At the r2SCAN+rVV10 level, a (100)-oriented tetragonal SnPb3Se4 surface (I4/mmm) (6.1 Å thick film) shows an E_vac − E_VBM of 4.4 eV.
At the HSE06 level, the (11-20) surface of SrAuP (P-6m2) (4.3 Å film) shows an E_vac − E_VBM of 3.3 eV.
At the HSE06 level, a (100)-oriented tetragonal GaIn4P5 surface (I-4m2) (6.1 Å thick film) shows an E_vac − E_VBM of 5.6 eV.
According to HISS, an atomically thin sheet of SnHfSSe3 (remark: doubtful) has an E_vac − E_VBM of 7.0 eV.
At the r2SCAN+D3(BJ) level, an atomically thin sheet of orthorhombic GeSSe (Pmm2) (3-layer) (remark: doubtful: the smearing may have much effect on the result) shows an E_vac − E_VBM of 4.2 eV.
According to HSE06, an atomically thin sheet of PtSnO4 has an E_vac − E_VBM of 8.5 eV.
According to GGA-PBEsol, a (100)-oriented orthorhombic AlGa3InP5 surface (Imm2) (7.8 Å thick film) has an E_vac − E_VBM of 5.3 eV.
At the r2SCAN+SOC level, the (10-11) surface of CaZn2Bi2 (P-3m1) (10.4 Å film) shows an E_vac − E_VBM of 3.6 eV.
According to HSEsol, a (001)-oriented cotunnite-type manganese(II) fluoride surface (10.3 Å thick film) (remark: not the ground state) has an E_vac − E_VBM of 7.4 eV.
According to N12, a (110)-oriented orthorhombic PtSnS2Te2 surface (Imm2) (10.8 Å thick film) has an E_vac − E_VBM of 4.9 eV.
According to r2SCAN+D3(BJ), a (010)-oriented orthorhombic SnIn2TeO8 surface (Cmmm) (3.5 Å thick film) has an E_vac − E_VBM of 6.8 eV.
At the HISS level, a (11-20)-oriented rhombohedral Zn2HgS2Se surface (R3m) (9.8 Å thick film) shows an E_vac − E_VBM of 6.3 eV.
According to HSE06, a (110)-oriented orthorhombic SnGe3 surface (Pmm2) (H-passivated thin film, t = 10.6 Å) has an E_vac − E_VBM of 4.8 eV.
At the LDA level, a sheet of HfZr2S6 (P-31m) (3 layers) shows an E_vac − E_VBM of 6.6 eV.
At the GGA-PBEsol level, a (010)-oriented orthorhombic Cd3STe2 surface (Imm2) (13.3 Å thick film) shows an E_vac − E_VBM of 5.3 eV.
According to LDA, an atomically thin sheet of trigonal zinc tetracyanoborate (ZnB2C8N8) (P-3m1) (1 monolayer) has an E_vac − E_VBM of 9.9 eV.